Simulation summary

Within r2SCAN ΔSCF on r2SCAN+rVV10 geometries, a Sn atom (in C6H18N3Sn; bonded to 3 N, and to O of the surface) of the adsorbed product of the step O-H* + Sn(NMe2)4 → O-Sn(NMe2)3* + HNMe2 on amorphous SiO2 with 4.1 OH per nm² (coverage 0.69 per nm²) (remark: its lab check passed, but had no case like this; one small patch, and a learned potential made the glass; the surface is metastable, as it has a lower form; its calibration, in a metal, may not carry over; the product may have lower forms) is found to have a core-level Sn 3d5/2 binding energy (from the vacuum level of the adsorbate-free surface, calibrated to one measured line) of 492.62 eV.